At the r²SCAN level, a neutral Pt vacancy in Ir3PtAl4 (space group P4/mmm) (32-atom cell, from the pure elements) shows a defect formation energy of 1.70 eV.
According to r²SCAN, the neutral As vacancy in Fr₂GeAs₂ (space group C2/c, monoclinic) (30-atom cell, from the pure elements) has a defect formation energy of 1.72 eV.
At the HSE06 level, the neutral Pt vacancy in CaLa₂Pt₂ (space group P4/mbm, tetragonal) (30-atom cell, from the pure elements) (remark: doubtful: it includes the strain energy of another functional's geometry) shows a defect formation energy of 2.65 eV.
At the HSE06 level, the neutral Al vacancy in Mo₅CuAl₂ (space group P4̄m2, tetragonal) (32-atom cell, from the pure elements) (remark: doubtful: it includes the strain energy of another functional's geometry) shows a defect formation energy of 3.69 eV.
At the rev-vdW-DF2 level, a neutral Sn-on-S antisite in TaSnSSe3 (space group P3m1) (24-atom cell, from the pure elements) shows a defect formation energy of 2.14 eV.
According to MS-PBEl, the neutral Si vacancy (site 3 of 5) in Pt₇PdGe₃Si₅ (space group Pm, monoclinic) (32-atom cell, from the pure elements) (remark: doubtful: it includes the strain energy of another functional's geometry) has a defect formation energy of 1.31 eV.
According to SevenNet-l3i5 (machine-learned potential), the neutral S vacancy (site 1 of 2) in a sheet of ZrS₂Br₂ (30-atom cell, from the pure elements) has a defect formation energy of 0.35 eV.
According to PBEsol, a neutral Sc-on-Bi antisite in Sc3P2Bi (space group P63/mmc) (36-atom cell, from the pure elements) has a defect formation energy of 1.96 eV.